Computed values

Formula & Space group & Functional & Result \\
\hline
K$_6$MgO$_4$ & P6$_3$mc, hexagonal & r2SCAN shifted to the HSE06 gap & n$_∞$ 1.69; high-frequency relative permittivity 2.84; real part of the complex refractive index at 589 nm 1.73; double refraction at long wavelengths 0.002; optical anisotropy Δn (589 nm) 0.002; Abbe number V$_d$ 20 \\
SmFeB$_4$ & Pbam, orthorhombic & r2SCAN & R(450 nm) 40 %; R(550 nm) 43 %; R(633 nm) 46 %; R(650 nm) 46 % \\
CsAu(SO$_4$)$_2$ & P2$_1$/c, monoclinic & r2SCAN & DOS effective mass m$_d$* of the conduction band 14 m_0; effective DOS N$_c$ (T = 300 K) 1.4e+21 cm⁻³; energy offset of the second conduction band from the first 0.00 eV; valence-band hole effective mass 9.8 m_0; m$_{dh}$* 7.6 m_0; 300 K effective density of valence-band states N$_V$ 5.2e+20 cm⁻³ \\
CeCoGa & C2/m, monoclinic & r2SCAN & cerium 5d occupation number per atom 2.6; E$_F$-referenced center of mass of the occupied Ce 5d partial DOS -2.90 eV; cerium 4f occupation number per atom 1.1; E$_F$-referenced center of mass of the occupied Ce 4f partial DOS -1.64 eV; cobalt 3d occupation number per atom 7.8; E$_F$-referenced center of mass of the occupied Co 3d partial DOS -2.58 eV \\